Computed values

Crystal	Symmetry	Functional	Softest optical mode frequency at q = 0 (negative if unstable) [cm-1]
Co2 Hf3 Mn1	P-3m1	PET-OMat-S (machine-learned potential)	75.42